DFT results

gaseous Ir(CO)(CNMe) (name: carbonyl(methyl isocyanide)iridium) was studied in ωB97X-D3(BJ), where its charge on the Ir atom from Hirshfeld population analysis (HPA) equals -0.13 e, its CO ligand charge (Hirshfeld) equals -0.06 e, its Hirshfeld charge on the methyl isocyanide ligand equals 0.18 e, its Hirshfeld spin population ρ_spin(Ir) equals 1.02, its sum of Hirshfeld spin populations on C and O of the carbonyl ligand equals -0.02 and its Hirshfeld spin population on the methyl isocyanide ligand equals 0.00.
near-interface N_O plus H in an a-Al2O3/a-InGaZnO4 stack (a-InGaZnO4 side of interface 1, d = 2.5 Å) was studied in HSE06 (remark: one site in one model; the passivant doesn't stay bonded at the defect; its depth differs with its charge), where its spin-only total magnetic moment of the supercell, charge state +2 equals 0.00 μ_B.
the dissociation of adsorbed Al(CH3)3 into adsorbed Al(CH3)2 and CH3 on mixed Al/Ni-terminated NiAl(110) precovered with 12.8 aluminum atoms per nm² (lateral cell area: 0.94 nm²) was studied in harmonic transition-state theory on RPBE//rev-vdW-DF2 (remark: an adsorbed state may be short-lived; the surface itself rearranges; no saddle, as the path falls straight to the products; may be too fast, as any rise to the separated fragments isn't counted; a reactant or product has no intact minimum), where its log10 of the reverse rate coefficient in s⁻¹ per surface site at 300 °C, for unit coverages of the reacting species equals 8.9.
Within scalar-relativistic ωB97M-V, an isolated pair of neutral Ti and Tl atoms (lowest electronic state found, relative to the separate atoms) (remark: not checked against measurements; lacks spin-orbit coupling, which matters here) is found to have an interaction energy at a separation of 1.6 Å of 17.78 eV, an interaction energy at a separation of 1.8 Å of 8.217 eV, an interaction energy at a separation of 2 Å of 3.414 eV, an interaction energy at a separation of 2.2 Å of 1.109 eV and an interaction energy at a separation of 2.4 Å of 0.027 eV.
Within RPBE//rev-vdW-DF2, the elementary step CH3O* + * → HCHO* + H* on Ir(111) is found to have a reaction barrier measured from the adsorbed reactant of 0.28 eV.
The reaction Mo(CO)6 → Mo(CO)5* + CO at a full inhibitor layer of trichloro(propyl)silane (bound by Si(nPr)Cl3 + H* → SiC3H7Cl2* + HCl; 2.7 per nm²) on amorphous Al2O3 surface with an OH density of 7.2 nm⁻² (at a gas pressure of 10 Pa, in a 1.11 nm² simulation cell) was studied in transition-state theory on rev-vdW-DF2//r2SCAN+rVV10 (remark: not checked against measurements; a higher saddle may lie on the way; one patch of a glass that a learned potential made; the slab has a lower form; with estimated vibrations), where its Arrhenius E_a of the reaction from the adsorbed state at 250 °C equals 3.57 eV, its log k (base 10, k in s⁻¹) for the surface reaction from the adsorbed state at 250 °C equals -22.1, its log10 of the reverse rate constant in s⁻¹ at 250 °C equals 9.6 and its log10 of the reaction probability per impingement at T = 250 °C equals -33.8.
Within r2SCAN+rVV10, perovskite NaTaO3 ((001) film at 0% biaxial strain, space group Pnma) (remark: not checked against measurements) is found to have an average distance from Na to its bonded neighbors of 2.516 Å, a shortest Na bond length of 2.356 Å, a Na effective coordination number of 7.7, a largest sodium shift from the ideal position of 0.17 Å, an average distance from Ta to its bonded neighbors of 1.979 Å and a shortest Ta bond length of 1.978 Å.
Within LC-ωPBE-D3(BJ)/SMD//B3LYP-D4, the aq. reaction yielding SiH3(NH2) + SiCl(OH)2(OP(O)(OH)2) from H3PO4 + SiCl(OH)2(NHSiH3) (pure water as a continuum only, non-dissociated solutes at 1 mol/L) (remark: checked against only a few measurements) is found to have a reaction Gibbs energy Δ_rG at 25 °C of -19.4 kJ/mol.
Within ωB97M-V//ωB97X-D3(BJ), the formation of the TaO⁺/Cl⁻ ion pair in electron collisions with free TaOCl molecules (remark: not checked against measurements; a ground state's spin is unsure; spin-contaminated; lacks the spin-orbit correction) is found to have a thermodynamic threshold energy at 0 K of 8.90 eV.
Within ωB97M-V//r2SCAN+rVV10, the reaction GeH4(g) + H* → GeH3* + H2(g) (exchange with a surface group; the molecule's H atom bonds to the surface group's H atom, and the rest of the molecule stays on the surface) at a surface Al atom on H-covered AlN(0001) (H on three top atoms in four, 1.00 nm² cell) (remark: not checked against measurements) is found to have an activation energy from the adsorbed state of 1.29 eV, a TS energy vs. separated reactants of 0.29 eV and a reverse activation energy from the adsorbed products of 1.46 eV.
Within binary-encounter-Bethe (BEB) theory on Hartree-Fock orbitals with an ωB97M-V threshold, gaseous As(vinyl)3 (name: trivinylarsine) (remark: not checked against measurements) is found to have a maximum total EI cross section of 18.3 Å² and a position of the maximum in the electron ionisation cross-section of 69 eV.
Within ωB97M-V//ωB97X-D3(BJ), gaseous HfCl2(OiPr) (name: dichloro(isopropoxo)hafnium) is found to have a Hf-centred 5d character of the orbital holding the additional electron in the structurally relaxed anion of 48 %, a Hf-centred 6s character of the orbital holding the additional electron in the structurally relaxed anion of 44 %, a share of the attached electron's orbital in the relaxed anion not accounted for by the isolated atoms' occupied shells of 6 % and a √⟨r²⟩ of the excess-electron orbital at the anion's equilibrium structure of 2.1 Å.
An O atom (neighbours Ga at 1.84 Å (which has 4 O), In at 2.19 Å (6 O), In at 2.28 Å (6 O), Zn at 2.35 Å (5 O); 2.68 Å from the defect) at an O vacancy (charge +2; the missing O was bonded to 2 In and 1 Zn; nearest metals Zn at 2.2 Å, In at 2.3 Å, In at 2.7 Å, Zn at 3.2 Å and In at 3.3 Å) in a-In–Ga–Zn–O with cation ratio In:Ga:Zn = 5:1:3 was studied in HSE06 ΔSCF on r2SCAN geometries (remark: not checked against measurements; a learned potential made the glass; without the cell's charged background, about 0.2 eV higher per unit of positive charge), where its O 1s binding energy relative to the average for oxygen in the defect-free film equals 0.43 eV.
The F_{O}-F_{O} complex in alpha-quartz SiO2 (q = 0) was studied in r2SCAN, where its atoms-in-molecules (AIM) charge of one silicon atom 1.2 Å from the defect's center equals 2.42 e, its average partial charge from Bader analysis of 2 oxygen atoms 2.2 Å away from the defect center equals -1.61 e, its Bader charge of one Si atom 3.1 Å from the defect center (lower value of the 2 types at that distance) equals 2.48 e, its q_Bader(Si) for one atom 3.1 Å from the defect center (higher of 2 distinct values at this distance) equals 3.24 e, its average partial charge from Bader analysis of 3 oxygen atoms 3.4 Å away from the defect center equals -1.61 e and its atoms-in-molecules (AIM) charge of one oxygen atom 3.6 Å from the defect's center equals -1.62 e.
H2 adsorbed on a full inhibitor layer of benzotriazole (bound by benzotriazole + NH2* → C6H4N3* + NH3; 3.4 per nm²) on amorphous Si3N4 with 4.3×10¹⁴ cm⁻² NH2 and 4.3×10¹⁴ cm⁻² NH (slab cell with a surface area of 1.16 nm²) was studied in rev-vdW-DF2//r2SCAN+rVV10 (remark: r2SCAN+rVV10 missed its lab check on layers' densities and losses; one patch of a glass that a learned potential made; the slab has a lower form), where its adsorption energy of the intact molecule, negative when bound equals -0.14 eV.
Within RPBE//r2SCAN+rVV10, the removal of one surface atom as H2O(g) on restructured a-InGaZnO4 with OH groups after adsorption of 1.7 HCl molecules per nm² (A = 1.16 nm² per surface cell) (remark: not checked against measurements; a rebuilt layer, which a real surface needn't reach; an upper bound; one patch of a glass that a learned potential made) is found to have an E_removal (easiest site found, any ligands from the surface) of 0.25 eV.